DFT results

Compound & Case & Theory & Result \\
\hline
reactant complex of the gas-phase ligand exchange Ru(acac)2(CO)2 + Al(CH3)3 → Ru(acac)(CH3)(CO)2 + Al(acac)(CH3)2 & singlet; acac: acetylacetonate & ωB97X-D3(BJ) & Ru-O distance (bond that the reaction breaks) 2.06 Å; Ru-O Mayer bond order (bond that the reaction breaks) 0.72; Al-C distance (bond that the reaction breaks) 1.97 Å; Al-C Mayer bond order (bond that the reaction breaks) 1.08; Ru-C distance (bond that the reaction forms) 3.82 Å; Ru-C Mayer bond order (bond that the reaction forms) 0.00 \\
product complex of the gas-phase ligand exchange Ru(acac)2(CO)2 + SiH2I2 → Ru(acac)I(CO)2 + SiH2IOC(CH3)(CHC(CH3)(O)) & singlet; acac: acetylacetonate & ωB97X-D3(BJ) & Ru-O distance (bond that the reaction breaks) 4.12 Å; Ru-O Mayer bond order (bond that the reaction breaks) 0.00; Si-I distance (bond that the reaction breaks) 3.73 Å; Si-I Mayer bond order (bond that the reaction breaks) 0.06; Ru-I distance (bond that the reaction forms) 2.67 Å; Ru-I Mayer bond order (bond that the reaction forms) 0.90 \\